Calculated properties

| crystal | space group | method | result |
|---|---|---|---|
| thulium vanadate(001) | I4₁/a | r2SCAN meta-GGA | surface energy 0.88 J/m² |
| AgAlSiTe4 | I-4 | r2SCAN meta-GGA | density 5.13 g/cm³; signed distance to the hull of all other phases (positive above) 2 meV/atom; energy of cohesion 3.18 eV/atom |
| Pd5BiAs | P4/mmm | r2SCAN meta-GGA | net magnetic moment μ 0.00 μB/atom |
| Ni₂ZnSi₂ | P3̄m1 | r2SCAN meta-GGA | mean interband contribution to Im ε between 800 and 2500 nm 13.8; ⟨σ_abs⟩/V over the 700–1350 nm band for a small sphere in H₂O 7.9 μm² per μm³; ⟨σ_abs⟩/V over the 400–700 nm band for a small sphere in H₂O 13.5 μm² per μm³ |
| Be₄Te₃Se | P4̄m2 | Boltzmann equation in r²SCAN+rVV10 | Wigner coherence term as a fraction of the total lattice thermal conductivity at 300 K (r2SCAN, Boltzmann transport) 0.00 %; anisotropy factor κ_lat(max)/κ_lat(min) at T = 300 K from the BTE with the r2SCAN meta-GGA 1.42; lowest principal lattice thermal conductivity at 300 K from the phonon Boltzmann equation with r2SCAN force constants 33.18 W/(m K); mean relative phonon linewidth at 300 K (BTE, r2SCAN) 0.30 %; direction-averaged lattice contribution to the thermal conductivity at 300 K from Boltzmann transport theory at the r2SCAN level 42.36 W/(m K) |
| In₂GeTe | I4̄2d | r2SCAN meta-GGA | ΔHf -0.25 eV/atom |
| lithium metathiogermanate(100) | Cmc2₁ | r2SCAN meta-GGA | surface energy 0.29 J/m² |
| La2Ti2SiO9 | C2/m | r²SCAN, harmonic | r2SCAN wavenumber of the lowest Γ-point optical phonon (negative when imaginary) 24 cm-1; highest optical phonon frequency at the Gamma point calculated with r2SCAN without LO/TO splitting 1041 cm-1; r2SCAN frequency of the softest cell-doubling mode (imaginary shown as negative) 37 cm-1; ω_max (r2SCAN) 1090 cm-1 |